First-principles data

monoclinic Po6Bi5AsSe3 (Cm); SCAN+rVV10 (remark: doubtful: it includes the strain energy of another functional's geometry); E_mix (ref. Po2As2Se and Po2Bi2Se, both R-3m): 12.78 meV/atom